First-principles data

β-Ni3Sb (r2SCAN structure) was studied in PBEsol + Boltzmann transport with a constant relaxation time (remark: the same calculation in r2SCAN missed its lab check on Hall coefficients for a constant mean free path; the lattice has imaginary phonons at 295 K in one or more functionals), where its 295 K ordinary Hall coeff. (low field, − for electrons, + for holes) equals 0.225 ×10⁻¹⁰ m³/C.
Tricarbonyl(cycloheptatriene)molybdenum adsorbed on AlN(0001) with 3/4 ML NH2 and 1/4 ML NH3 on the top-layer Al atoms (1.00 nm² cell) was studied in r2SCAN+rVV10 (remark: the polar slab has an unscreened field), where its dipole moment change per cell upon adsorption (positive end outward = positive) equals 0.17 e Å, its zero-point energy correction to the adsorption energy equals 0.01 eV and its ΔS_ads (harmonic, 250 °C, 1 bar) equals -188 J/(mol K).
The etch step *AlCl + *Cl → AlCl2(g) (the Al is an adatom, and takes Cl from the terrace) on Al(111) with 0.9 Cl per nm² on its terrace (1.10 nm² cell) was studied in r2SCAN+rVV10 (remark: not checked against measurements), where its reaction energy with the adsorbed products as the final state equals -0.35 eV.
Within optB88-vdW//r2SCAN+rVV10, the reaction SiMe3(NMe2) → SiMe3* + NMe2* (SiMe3(NMe2) = (dimethylamino)trimethylsilane) on unpassivated a-Al2O3 slab without adsorbates (1.11 nm² cell) (remark: r2SCAN+rVV10 missed its lab check on barriers; one patch of a glass that a learned potential made) is found to have an activation energy Ea referenced to the adsorbed state of 0.44 eV and an ETS relative to the separated reactants of -1.52 eV.
Within rev-vdW-DF2, the band of the O-H stretch of hydrogen-bonded OH bonded to two Hf (the lower in wavenumber of 2 such; one mode per cell) at the reacting site before the step (O)2HfCl2* + H2O → (O)2HfCl(OH)* + HCl (earlier: HfCl4 binds at O-H and loses Cl as HCl, then the grafted group loses Cl as HCl to another O-H) on OH-covered monoclinic HfO2(-111) (2.3 terminal OH nm⁻², 2.3 bridging OH nm⁻²) (1.3 nm² cell) (remark: such values missed their lab check in r2SCAN+rVV10) is found to have a harmonic wavenumber of 3032 cm⁻¹.
The reaction O-H* + Ru(EtCp)2 → O-Ru(EtCp)* + EtCpH (Ru(EtCp)2 = bis(ethylcyclopentadienyl)ruthenium) at a full inhibitor layer of (dimethylamino)trimethylsilane (bound by SiMe3(NMe2) + H* → SiC3H9* + C2H7N; 3.4 per nm²), less one molecule per cell, on amorphous TiO2 with 4.1 OH per 100 Å² of surface (1.46 nm² cell) was studied in optB88-vdW//r2SCAN+rVV10 (remark: not checked against measurements; one patch of a glass that a learned potential made), where its ETS relative to the separated reactants equals 0.73 eV, its activation energy Ea referenced to the adsorbed state equals 1.95 eV, its ΔETS = ETS(with inhibitor) − ETS(without inhibitor), best site on each surface equals 0.71 eV, its E(adsorbed products) − E(separated reactants) equals -0.30 eV and its reaction energy to the fully separated products, referenced to the separated reactants equals 1.19 eV.
Within transition-state theory on r2SCAN+rVV10, the reaction Hf(OtBu)4 → C16H35HfO4* + H* (by C-H scission; Hf(OtBu)4 = tetrakis(tert-butoxo)hafnium) at a full inhibitor layer of pyridine (bound by pyridine → C5H4N* + ½ H2; 4.7 per nm²) on clean (110) surface of tungsten (1.48 nm² cell, gas at 10 Pa) (remark: not checked against measurements; the inhibitors move aside, over an unknown barrier; with estimated vibrations) is found to have an Arrhenius activation energy of the reaction from the adsorbed state at 250 °C of 2.73 eV, a log10 of the prefactor of the reaction from the adsorbed state in s⁻¹ at 250 °C of 9.7, a log10 of the rate constant from the adsorbed state in s⁻¹ at 250 °C of -16.6, a common logarithm of the rate coefficient for the reverse process (per second) at 250 °C of 9.4 and a decadic logarithm of the reaction probability per incident molecule at 250 °C of -29.4.
Ti on Zn's site in wurtzite ZnO (P63mc) (charge +2, no free-carrier scattering, 1e20 defects/cm³) was studied in r2SCAN + T-matrix and Boltzmann transport (remark: this method missed its lab check on dopants that give free carriers; the defect's scattering is probably a little low), where its mean phonon scattering rate at 1.5 THz due solely to defect-induced IFC changes equals 1.4 ns⁻¹, its mean phonon scattering rate at 2 THz due solely to defect-induced IFC changes equals 4.5 ns⁻¹, its mean phonon scattering rate at 3 THz due solely to defect-induced IFC changes equals 39 ns⁻¹ and its mean phonon scattering rate at 4 THz due solely to defect-induced IFC changes equals 48 ns⁻¹.
Within LAK on r2SCAN geometries, an In atom (bonded to 5 O; 3.48 Å from the defect) at an O vacancy (charge +2; the missing O was bonded to 2 Ga and 1 Zn; nearest metals Zn at 2.1 Å, Ga at 2.3 Å, Ga at 2.8 Å, Zn at 3.1 Å and In at 3.1 Å) in amorphous In-Ga-Zn-O (In:Ga:Zn = 2:1:2) (remark: such values missed their lab check, which had only other elements; a learned potential made the glass) is found to have a ¹¹⁵In quadrupole coupling C_Q (eQV_zz/h) of -174 MHz.
the gas-phase dissociation CuCl(C2Me2)⁺ → CuCl⁺ + MeC≡CMe (C2Me2: 2-butyne) was studied in ωB97M-V//ωB97X-D3(BJ) (remark: not checked against measurements; the double hybrid and the other functionals disagree), where its ΔE of dissociation at 0 K equals 2.84 eV.
Within optB88-vdW//rev-vdW-DF2, Cu(111): cyclo[CH2CHCHCHCHCHCHCH]* → cyclo[CHCHCHCHCHCHCHCH]* + H* (remark: not checked against measurements) is found to have a surface reaction energy ΔE, each adsorbate in its own cell of -0.07 eV.
Within ωB97M-V//ωB97X-D3(BJ), the gas-phase dissociative ionization e⁻ + ScH(vinyl)2 → ScH(vinyl)⁺ + C2H3 + 2 e⁻ (remark: not checked against measurements) is found to have a thermodynamic threshold energy at 0 K of 9.62 eV.
Within HSE06 on r2SCAN geometries, an In atom (with a share of the trapped electrons; neighbours O at 2.19 and 2.21 Å; nearest metal Zn at 3.09 Å; 3.0 Å from the defect) at interstitial H (charge -1; as a hydroxyl; nearest metals Ga at 2.6 Å, Zn at 2.6 Å, Ga at 2.7 Å, Zn at 2.7 Å and In at 3.0 Å) in InGaZnO4 (amorphous, quench rate = 270 K/ps) (remark: such values missed their lab check, which had only other elements; a learned potential made the glass; it may ionize in a larger cell; metals trap two of the electrons, and in HSE06 such forms are almost never as stable as charge +1; includes a lasting rearrangement of the glass; the sign means little, as η is near 1) is found to have a ¹¹⁵In quadrupole coupling C_Q (eQV_zz/h) of -362 MHz and a quadrupole asymmetry parameter η of 0.96.
Within a collision-limit estimate on ωB97M-V//PBE0-D3(BJ) with Lindemann falloff, the gas-phase reaction RuOF4 → RuF4 + O (remark: not checked against measurements; the products need a change of spin) is found to have a log10 of the upper-bound rate coefficient in s⁻¹ (300 °C, 100 Pa N2 buffer gas) of -11.4.
Within ωB97X-D3(BJ), the gas-phase protolysis Ru(C2H5)Cp(CO)2 + CH3OH → Ru(C2H5)(CH3O)(CO)2 + CpH is found to have a distance between the Ru and C atoms of the reacting bond in the first reactant of 2.25 Å, a MBO of the reacting Ru–C bond in reactant 1 of 1.82, a first reactant's Hirshfeld charge on ruthenium of 0.33 e, a r(H-O) for the reacting bond of reactant 2 of 0.96 Å and a Mayer bond order of the reacting H-O bond in the second reactant of 0.98.
Within r2SCAN, zinc-blende-type Ga0.75Sc0.25N alloyed with Al at a cation fraction of 8.33% (stress-free, one quasi-random Ga32Sc12Al4N48 cell) is found to have a unit-cell dimension a of 4.582 Å.
Within optB88-vdW//rev-vdW-DF2, orthorhombic ruthenium sesquisilicide is found to have a formation energy per atom of -0.51 eV atom⁻¹.
the reaction SiCl2* → SiCl* + Cl* on Sc/Si-terminated ScSi(010) (axes c < a < b) was studied in r2SCAN+rVV10//rev-vdW-DF2 (remark: not checked against measurements; the program warned about an electronic state; a bond is so stretched that an adsorbate may be little more than its pieces), where its surface reaction energy ΔE, each adsorbate in its own cell equals -1.32 eV.
Within DD-PBE0 on r2SCAN geometries, an Na atom inserted into amorphous Zr2Al2O7 (charge +1, mean over cells) (remark: not checked against measurements; a learned potential made the glass) is found to have an energy barrier to migrate 10 Å from the most stable site of 2.32 eV.
lone lithium atom on a free-standing one-layer 1T-TiS2 membrane with one missing S atom in the top face (where it lands from above, in a periodic sheet of 47 atoms) was studied in r2SCAN+rVV10, where its work function on the adatom side of the sheet equals 5.08 eV.
The band of the Si-O stretch of OH bonded to Si (mixed with the motion of the slab's own bonds; the lower in wavenumber of 2 such; one mode per cell) at the reacting site before the step O-H* + SiHCl3 → O-SiHCl2* + HCl on SiO2 (amorphous, surface OH: 4.1 nm⁻²) (1.5 nm² cell) was studied in rev-vdW-DF2 (remark: such values missed their lab check in r2SCAN+rVV10; one small patch, and a learned potential made the glass; less sure, as it couples to atoms that were held), where its harmonic wavenumber equals 897 cm⁻¹.
N on O's site with added H near the interface of amorphous HfO2 on amorphous InGaZn4O7 (0.5 Å into the amorphous InGaZn4O7 from interface 1) was studied in HSE06 (remark: one site in one model; its depth differs with its charge; the passivant doesn't stay bonded at the defect; a nearby site is lower; a lower state of another sort isn't counted; includes a wider rearrangement of the stack; not checked against measurements), where its ΔE_pass relative to H2 molecules, EF at mid-gap of a-InGaZn4O7 (negative = exothermic) equals -2.72 eV.
Within ωB97M-V/SMD//B3LYP-D4 with 12 explicit outer waters, aqueous [VOCl(OH)2(H2O)]⁻ (trigonal bipyramidal, doublet) is found to have a total IAO charge on the outer water molecules of -0.25 e.
Within ωB97M-V//ωB97X-D3(BJ), gaseous [LiI]2 (name: lithium iodide dimer) (remark: not checked against measurements) is found to have a vertical ionization potential of 9.18 eV, a first adiabatic ionization energy (cation relaxes to a rearranged structure) of 8.35 eV, an EA (vertical) of 0.08 eV, an adiabatic EA with rearrangement of the anion of 0.24 eV and a VDE of the rearranged anion of 1.36 eV.